{"compound": "Sr2LaSbO6", "space_group": "P21/c", "system": "(001) surface", "method": "r2SCAN", "surface energy [J/m2]": 1.06}
{"compound": "Li3MgZn", "space_group": "R3m", "system": "(10-11) surface", "method": "r2SCAN", "surface energy [J/m2]": 0.61}
{"compound": "PbY2Te4(0 0 1) surface", "space_group": "P2/m", "method": "r2SCAN+rVV10", "remark": "may be polar", "surface energy [J/m2]": 0.69}
{"compound": "YSe5", "space_group": "Cmcm", "system": "(041) surface", "method": "r2SCAN+D4", "surface energy [J/m2]": 0.18}
{"compound": "Pd4Ta2O9(11-23) surface", "space_group": "P-3c1", "method": "r2SCAN+U", "remark": "perhaps lowered by a distortion", "surface energy [J/m2]": 0.82}
{"compound": "In2MoO6(1 0 0) surface", "space_group": "P42/mnm", "method": "r2SCAN+rVV10", "surface energy [J/m2]": 1.10}
{"compound": "Ca2PCl", "space_group": "R-3m", "system": "(0001) surface", "method": "r2SCAN+rVV10", "remark": "may be polar", "surface energy [J/m2]": 0.98}
{"compound": "Ba2CaIrO6(3 3 1) surface", "space_group": "Fm-3m", "method": "r2SCAN", "surface energy [J/m2]": 1.19}
{"compound": "double perovskite Sr2NdBiO6(1 1 -1) surface", "method": "r2SCAN", "surface energy [J/m2]": 1.07}
{"compound": "Li2Tl2GeTe4(0 0 1) surface", "space_group": "Ibam", "method": "r2SCAN+rVV10", "surface energy [J/m2]": 0.29}
{"compound": "Sr3CaTi4O12", "space_group": "C2", "system": "(20-3) surface", "method": "r2SCAN+rVV10", "surface energy [J/m2]": 1.32}
{"compound": "Ca3SiO5", "space_group": "P63mc", "system": "(21-32) surface", "method": "r2SCAN", "remark": "perhaps lowered by a distortion", "surface energy [J/m2]": 1.38}
{"compound": "Ga2BiAs(1 1 0) surface", "space_group": "I-42d", "method": "r2SCAN+rVV10", "surface energy [J/m2]": 0.64}
{"compound": "CaBiTaO5(0 0 1) surface", "space_group": "P21", "method": "r2SCAN", "surface energy [J/m2]": 0.67}
{"compound": "W2O3I4", "space_group": "C2/m", "system": "(001) surface", "method": "r2SCAN+D4", "surface energy [J/m2]": 0.10}
{"compound": "Fe5Ga2Si(0 0 1) surface", "space_group": "C2/m", "method": "r2SCAN", "surface energy [J/m2]": 1.55}